crystal	space group	case	functional	remark	isotropic elastic dipole in charge state +1 with the Fermi level at the VBM (positive for lattice expansion) [eV]
diamond cubic Si	Fd-3m	interstitial Li, in its lowest form at each charge	DD-r2SCAN	-	3.9
zinc-blende Si₀.₅Ge₀.₅	-	Coᵢ defect, alloy with ordered site occupancies, energetically preferred defect structure taken separately for each charge	DD-r2SCAN	not checked against measurements	2.8